Calculated properties

r2SCAN run on Co8MnSc3 (R3m, rhombohedral) finished: mean Bader basin volume V_Bader of Sc = 10.5 Å^3, mean Bader basin volume V_Bader of Mn = 13.4 Å^3, mean Bader basin volume V_Bader of Co = 14.4 Å^3
r2SCAN run on Rh3TaZn2 (P4/mmm, tetragonal) finished: cell volume per atom = 14.3 Å³ per atom
HSE06 run on spinel cobalt ferrite (Fd-3m, cubic) finished: largest magnitude of the magnetisation integrated over one Fe-centred atomic sphere = 4.04 μ_B, largest magnitude of the magnetisation integrated over one Co-centred atomic sphere = 2.46 μ_B, largest magnitude of the magnetisation integrated over one O-centred atomic sphere = 0.26 μ_B
r2SCAN run on Cr4GaN2Zn (P-6m2, hexagonal) finished: mean net atomic charge of Cr from Bader analysis = 1.02 e, mean net atomic charge of Zn from Bader analysis = -0.38 e, mean net atomic charge of Ga from Bader analysis = -0.54 e, mean net atomic charge of N from Bader analysis = -1.58 e
HSE06 run on LiLa2CrO6 (P-1) finished: largest magnitude of the magnetisation integrated over one Cr-centred atomic sphere = 0.78 μ_B
r2SCAN run on CuMg4Ni (P6222, hexagonal) finished: minimum Ni–Cu interatomic distance = 2.58 Å, minimum Mg–Ni interatomic distance = 2.66 Å
r2SCAN run on Cr2V5W5 (C2/m, monoclinic) finished: (ρλ)_max (worst transport axis) = 10.9 ×10⁻¹⁶ Ω m²
HSE06 run on C2H8Co2O8P2 (P21/c, monoclinic) finished: computed electronic band gap = 4.72 eV
r²SCAN+U run on K2WCl2F4 (C2/m) finished: conduction-band effective mass along b = 4.7 mₑ
r2SCAN run on Pd5Rh (P4/mmm, tetragonal) finished: ε″ (interband, 3 eV) = 10, ε″ (interband, 5 eV) = 4.9
r2SCAN run on CLaMn2Si2Y (Cm, monoclinic) finished: bulk elastic modulus = 91 GPa
r²SCAN+U run on Sr2FeF7 (P21/c) finished: me* (DOS) = 50 mₑ, conduction-band effective DOS at 300 K = 8.8e+21 cm^-3, E(next same-spin CB) − E(lowest CB) = 0.00 eV, valence-band density-of-states effective mass = 26 mₑ, 300 K effective density of valence-band states NV = 3.4e+21 cm^-3, spacing between the uppermost valence band and the next one of like spin = 0.00 eV
r2SCAN run on AsNiTi (Pnma, orthorhombic) finished: unsigned quadrupole coupling constant (QCC) of Ni = 7.86 MHz, highest ν_NQR(Ni) = 3.95 MHz, Vzz(As) = 5.98 ×10²¹ V/m², EFG asymmetry parameter η at the As site = 0.28, unsigned quadrupole coupling constant (QCC) of As = 44.9 MHz, highest ν_NQR(As) = 22.8 MHz
r²SCAN+rVV10 run on P2Se6Zr (P42/m, tetragonal) finished: number of 4d electrons per zirconium atom in filled states = 2.7, VBM-referenced center of mass of the occupied Zr 4d partial DOS = -2.67 eV, number of 3p electrons per phosphorus atom in filled states = 3.0, number of 4p electrons per selenium atom in filled states = 4.4, VBM-referenced center of mass of the occupied Se 4p partial DOS = -2.61 eV
r2SCAN run on Al3RuSc2 (P63/mmc, hexagonal) finished: E_form = -0.70 eV per atom
r2SCAN run on Al3IrTi2 (P63/mmc, hexagonal) finished: real permittivity ε′ at 633 nm = -1.6, optical dielectric constant (imaginary part, 633 nm) = 26